DFT results

Q: What does LDA give for orthorhombic TiMoSi2 (Pmmm, orthorhombic) (remark: without LO-TO splitting)?
A: The ω_max(Γ) is 436 cm-1.

Q: What does PET-OMAD-S (machine-learned potential) give for rhombohedral K2TaNbO6 (R3m, rhombohedral) (+3% biaxial strain in the (0001) plane)?
A: The elastic strain energy is 19.98 meV per atom and the ⟨σ∥⟩ (tension positive) is 7.863 GPa.

Task: estimate the PBE result for monoclinic iron oxychloride (P2/c, monoclinic) (-1.5% uniaxial strain along [100]) (remark: doubtful: it includes the strain energy of another functional's geometry).
Answer: elastic strain energy -0.679 meV per atom

Task: estimate the RPBE result for monoclinic Y6ScInN8 (C2/m, monoclinic).
Answer: calculated direct gap Eg,dir 0.773 eV

Task: estimate the LDA result for trigonal SbB5N6 (P3m1, trigonal).
Answer: density of states within about 0.4 eV of the Fermi energy 0.147 states/eV per atom

Task: estimate the LDA result for Ta3C2Si (P-3m1).
Answer: formation enthalpy -0.51 eV/atom

Task: estimate the LDA result for rhombohedral In2SiS (R3m, rhombohedral).
Answer: density of states within about 0.2 eV of the Fermi energy 0.190 states/eV per atom and avg. Fermi velocity vF 3.802 10⁵ m/s

Q: What does r2SCAN+D3(BJ) give for hexagonal ordered GaTe0.5Se0.5 (P63mc, hexagonal)?
A: The directionally averaged hole effective mass (harmonic mean) is 0.278 m_e, the shear modulus (VRH average) is 19.15 GPa, the E_VRH is 47.16 GPa, the second-order elastic constant C11 is 91.05 GPa and the second-order elastic constant C12 is 22.49 GPa.

Task: estimate the PET-OMat-S (machine-learned potential) result for tetragonal ordered ZnS0.8Se0.2 (I-4m2, tetragonal).
Answer: formation enthalpy -0.79 eV/atom

Task: estimate the PBEsol result for orthorhombic FeCoNi2 (Pmmm, orthorhombic) (-1% biaxial strain in the (001) plane).
Answer: longest Ni–neighbour distance in the first coordination sphere 2.499 Å and ε⊥ (normal to the (001) plane) 0.601 %

Task: estimate the LDA result for hexagonal IrRh3 (P-6m2, hexagonal).
Answer: density of states at the Fermi energy 1.269 states/eV per atom

Q: What does PBEsol give for tetragonal RuPb2 (P42/mnm, tetragonal) (remark: doubtful)?
A: The density of states within about 0.2 eV of the Fermi energy is 0.366 states/eV per atom.